Computed values

With DFT (r2SCAN), we obtain for Pd6Zn2B (Fm-3m) a magnetic moment per atom of 0.00 μB/atom. Calculations on Cs2Li3GaO4 (Ibam) with DFT (r2SCAN) yield a magnetic moment per atom of 0.00 μB/atom. With DFT (r2SCAN), we obtain for Ti2AsTe2 (R-3m) a magnetic moment per atom of 0.00 μB/atom. Calculations on Co3MnO8 (P63mc) with r²SCAN+U yield a magnetic moment per atom of 0.00 μB/atom.